DFT results

Compound	Symmetry	Case	Functional	Remark	Highest optical phonon frequency at Γ [1/cm]
ScHf2N	P6_3/mmc	-2.4% [11-20] uniaxial strain	r2SCAN	without LO-TO splitting	505
AlGa3As4	Cm	keeping the Ga3AlP4 lattice	r2SCAN	without LO-TO splitting	411
MgLiN3O6	R3m	-	PBEsol	without LO-TO splitting	1411
Hf2Si	I4/mcm	(001) plane strained biaxially by -1.2%	PBEsol	without LO-TO splitting	359
Ag6As2O6SeS	R3	-	PBEsol	without LO-TO splitting	1009
PdMo8	I4/mmm	-	PET-MAD-S 1.6 (machine-learned potential)	without LO-TO splitting	255
MnCo3Ga4	P4/mmm	+1% uniaxial strain along [001]	PBEsol	without LO-TO splitting	262
AlO	Imm2	keeping the GaO lattice	PBEsol	without LO-TO splitting	631
Sn3Ge8Si	P3m1	-	MACE-MPA-0 (machine-learned potential)	without LO-TO splitting	314
ZnNiLa2C	P4/mmm	-	HISS	without LO-TO splitting	759
Ti2Ge	I4/mcm	-	PET-MAD-S 1.6 (machine-learned potential)	without LO-TO splitting	328
SrHSI	P6_3mc	-	PBEsol	without LO-TO splitting	2582
FeMnSe2	P-4m2	-	LDA	without LO-TO splitting	359
Ag2MgSiS4	I-42m	keeping the MgAg2GeS4 lattice	r2SCAN	without LO-TO splitting	491
PtHf3Se8	P-3m1	(0001) plane strained biaxially by -1.6%	HSE06+D3(BJ)	without LO-TO splitting	256
LiBrF6	R-3m	-	PBEsol	without LO-TO splitting	567
LiHfIrSi	F-43m	-	PET-OMat-S (machine-learned potential)	without LO-TO splitting	408
BeMg3S2Se2	R3m	-	LDA	without LO-TO splitting	607
Ga3Co4Ge	P4/mmm	-0.5% [110] uniaxial strain	r2SCAN	without LO-TO splitting	253
SnSi3O8	P2/m	-	PBEsol	without LO-TO splitting	917
SrPdSb	P63/mmc	-	HSE03+SOC	without LO-TO splitting	197
Y3MgN	Pm-3m	(001) plane strained biaxially by +3%	HSE06	without LO-TO splitting	369
BeHg4S4Se	R3m	-	PBEsol	without LO-TO splitting	589
Be2HgZn3O6	P3m1	-	r2SCAN	without LO-TO splitting	1008